## tetragonal Cu$_{2}$InO$_{4}$ in I4$_{1}$/a, (211) facet
r2SCAN+U+rVV10 results
ionization potential: 6.22 eV

## tetragonal Mn$_{2}$Ni$_{3}$Ga in I4/mmm
r2SCAN results
G-modulus: 63 GPa
Young's modulus: 167 GPa

## orthorhombic CaAl in Cmcm
r2SCAN results
net magnetic moment μ: 0.00 μB per atom

## Li3LuO3 in P21/m
r2SCAN results
ΔE$_{f}$: -2.62 eV/atom

## hexagonal K$_{3}$Bi$_{7}$O$_{9}$Se$_{3}$ in P6$_{3}$
r2SCAN results
G-modulus: 9 GPa
Young's modulus: 25 GPa

## orthorhombic CrVO$_{4}$
r2SCAN+U results
volumetric mass density: 4.01 g/cc
energy above the convex hull of competing phases: -6 meV per atom

## orthorhombic ThW$_{2}$SiC in Cmcm
HSE06 results
calculated electronic band gap: 0.00 eV

## monoclinic Ag$_{2}$BeSiSeS$_{3}$ in Pc
r2SCAN+rVV10 results
volumetric mass density: 4.50 g/cc
energy above the convex hull of competing phases: 38 meV per atom
cohesive energy per atom: 3.97 eV/atom

## triclinic Ti(SO$_{4}$)(OH)$_{2}$ in P-1
r2SCAN results
calculated minimum direct energy gap: 3.43 eV

## triclinic Lu$_{2}$MnRhO$_{6}$ in P-1
HSE06 results
net magnetic moment μ: 0.00 μB per atom

## monoclinic FeGeO$_{3}$ in C2/m
r2SCAN results
ΔE$_{f}$: -1.58 eV/atom

## hexagonal BaTiGe$_{3}$O$_{9}$ in P-6c2
r2SCAN results
cell volume per atom: 14.7 Å³/atom

## monoclinic Mg$_{13}$TeS$_{12}$ in C2/m, (001) facet
r2SCAN results
E$_{surf}$: 0.40 J m-2

## tetragonal AlZr$_{3}$Si$_{2}$Se$_{3}$ in P-4m2
r2SCAN results
volumetric mass density: 5.78 g/cc
energy above the convex hull of competing phases: 27 meV per atom
cohesive energy per atom: 5.32 eV/atom
total DOS at the Fermi energy: 0.17 per eV per atom

## orthorhombic Bi$_{2}$ZnO$_{4}$ in Ccce
r2SCAN+D4 results
net magnetic moment μ: 0.00 μB per atom

## orthorhombic Ba$_{2}$BiVO$_{6}$ in Cmc2$_{1}$
r2SCAN results
cell volume per atom: 18.9 Å³/atom

## Zr7Ta2N9 in Fm-3m
r2SCAN results
cell volume per atom: 11.7 Å³/atom

## tetragonal CuAlSi$_{2}$P$_{4}$ in I-4
r2SCAN results
ε$_{elec}$ from r2SCAN: 10.42

## tetragonal Pt$_{2}$AuAl in I4/mcm
r2SCAN results
net magnetic moment μ: 0.00 μB per atom

## tetragonal Ti$_{2}$Cu$_{2}$GeSi in I4mm
r2SCAN results
volumetric mass density: 6.36 g/cc
energy above the convex hull of competing phases: 5 meV per atom
cohesive energy per atom: 4.81 eV/atom
total DOS at the Fermi energy: 0.32 per eV per atom

## MnHf2N4 in Fd-3m
r2SCAN results
bulk modulus B$_{0}$: 188 GPa

## SrHfPd2 in P4/mmm, (001) surface
r2SCAN results
E$_{surf}$: 0.66 J m-2

## orthorhombic Y$_{3}$RuO$_{7}$ in C222$_{1}$
r2SCAN results
cell volume per atom: 12.9 Å³/atom

## rhombohedral Au$_{5}$In in R32, (11-20) facet
r2SCAN+rVV10 results
E$_{surf}$: 1.05 J m-2